First-principles data

Within r2SCAN+rVV10, a 3-atom Au cluster on graphene (lowest flat-lying form) is found to have a shortest Au-Au internuclear distance in the cluster of 2.54 Å, a distance to the nearest surface C atom of 3.12 Å, a cluster charge by Bader (QTAIM) partitioning of -0.32 e, a μ<sub>spin</sub>(cluster), Hirshfeld of 0.6 μ_B and a cluster–substrate binding energy excluding the relaxation of the detached cluster (positive = bound) of 0.91 eV.

Within LDA on r2SCAN+rVV10 geometries, a slab model of the orthorhombic Pbcn Hf<sub>0.5</sub>Zr<sub>0.5</sub>O<sub>2</sub> (111) surface (free-standing, 5 cation layers) (indices in the a, b, c = 4.9, 5.7, 5.2 Å setting, Hf/Zr alternating plane by plane, after adsorption of 2 H<sub>2</sub>O per side per 48 Å² cell) (remark: the same calculation in r2SCAN+rVV10 missed its lab check) is found to have an E<sub>surf</sub> (mean of both faces, relative to the crystal and free H2O at 0 K) of 0.08 J m-2 and an average adsorption energy E<sub>ads</sub> per H<sub>2</sub>O molecule, referenced to the clean slab (negative if favourable) of -2.143 eV.

The reaction Hf* + 4 F* + TMEDA(g) → Hf vacancy + HfF4(TMEDA)(g) (TMEDA = tetramethylethylenediamine) at a top Hf atom (originally bonded to 6 F) on HfF4(100) (1.52 nm² cell) was studied in RPBE//r2SCAN+rVV10 (remark: not checked against measurements), where its net reaction energy per atom removed equals -0.19 eV.

the aqueous etching reaction in which HF acts with ethanoic acid to split the Si–N bond of Si(NH<sub>2</sub>)<sub>3</sub>-NHSiH<sub>3</sub> (a model cluster for Si3N4) (associative mechanism, 3 additional explicit waters, preformed etchant complex at 1 mol/L) was studied in ωB97M-V/SMD//B3LYP-D4 (remark: this method missed its lab check), where its ΔE<sub>elec</sub> of the product complex vs. separated reactants equals -170.8 kJ mol⁻¹.